Calculated properties

Calculations on tin-doped ZrO2 in the polar Pca2_1 phase, Sn on 6.25% of cation sites (clamped to the polar phase's (001) plane at 0% biaxial strain, in its own lowest orientation, one quasi-random Zr30Sn2O64 cell) with r²SCAN+rVV10 yield a volume per cation site of 33.90 Å^3 and an in-plane film stress, averaged over the two in-plane directions (tensile > 0) of 0.0 GPa. Calculations on the polar Pca2₁ phase of ZrO2 with 6.25 cat.% La and 6.25 cat.% Ta ((001) film at 0% biaxial strain, one quasi-random Zr28La2Ta2O64 cell, uniform polarization reversal with the polar and spacer layers swapping roles) with r²SCAN+rVV10 yield a transition-state cell volume normalised by the number of cation sites of 34.51 Å^3 and a calculated E_gap (at the transition state) of 4.35 eV. Calculations on Sr-substituted polar orthorhombic Hf0.5Zr0.5O2 with Sr on 6.25% of cation sites and 3.12% of the O sites vacant to compensate it ((001) film at +2% biaxial strain, one quasi-random Hf15Zr15Sr2O62 cell) with r²SCAN+rVV10 yield a volume per cation site of 34.98 Å^3, a d_polar, anion average, referenced to fluorite sites of 0.253 Å and an in-plane film stress, averaged over the two in-plane directions (tensile > 0) of 7.5 GPa. With r²SCAN+rVV10, we obtain for polar orthorhombic (Pca21) HfO2 with La on 6.25% of the cation sites and compensating vacancies on 1.56% of the O sites ((001) film at -1% biaxial strain, one quasi-random Hf30La2O63 cell, lowest unconstrained path found for polarization reversal in 32 formula units) a transition-state cell volume normalised by the number of cation sites of 33.78 Å^3 and a calculated E_gap (at the transition state) of 4.01 eV.